Calculated properties

Within RPBE on rescaled r2SCAN geometries, Ar at a vacancy trap on the Ti sublattice of TiSi₂ (Cmcm) (Ar neighbors: 10 Si + 2 Ti, incl. vacancy formation energy, μ(Ar) from Ar(g), μ(Ti) from elemental Ti) (remark: not checked against measurements) is found to have a solution energy without ZPE correction of 9.15 eV and a solution energy with zero-point vibrational energy (ZPVE) evaluated at the r2SCAN level of 9.20 eV.
Within HSE06 on r2SCAN geometries, Co interstitial in a-Zr₂Al₂O₇ (q = +1, midgap Fermi level, mean over the most stable site in each supercell) (remark: not checked against measurements; a learned potential made the glass) is found to have an insertion energy relative to an isolated Co atom of -3.05 eV.
Y_Rh in Rh (Fm3̄m) was studied in PBEsol on r2SCAN geometries (remark: not checked against measurements), where its heat of solution of Y from bulk yttrium equals -0.74 eV.
Within PBEsol on r2SCAN geometries, Pd interstitial in a-MoN (relaxed from the largest voids, site-averaged) (remark: not checked against measurements; a learned potential made the glass; an estimate, as the glass settled further at some sites; the glass settled further at some sites) is found to have an incorporation energy with respect to bulk Pd of 0.69 eV.
Within optB86b-vdW on r2SCAN geometries, Pd on Ta's site in Ta2AlC (P63/mmc) (remark: not checked against measurements) is found to have a defect formation energy of dissolved Pd, chemical potentials fixed by bulk Pd and bulk Ta of 1.85 eV.
Bi_O in IrO₂ (P4₂/mnm) (chemical-potential range limited by precipitation of the pure elements or by vacancies forming spontaneously, without other compounds as competing phases) was studied in PBEsol on r2SCAN geometries (remark: not checked against measurements), where its defect formation energy of dissolved Bi, Ir-rich chemical potentials, bulk Bi reference equals 7.45 eV and its defect formation energy of dissolved Bi, O-rich chemical potentials, bulk Bi reference equals 8.78 eV.
One Kr atom in amorphous Al3O3N (at one cell's lowest site, centred 2.48 Å from the nearest atom of the undisturbed glass, closest contact Kr to O 2.75 Å) was studied in r2SCAN on r2SCAN+rVV10 geometries (remark: not checked against measurements; a learned potential made the glass), where its incorporation energy E_inc (free-gas reference, negative means bound) equals 1.96 eV.
Within optB86b-vdW on r2SCAN geometries, vanadium in an interstitial position in IrSi (Pnma) (remark: not checked against measurements) is found to have a heat of solution of V from bulk vanadium of 1.44 eV.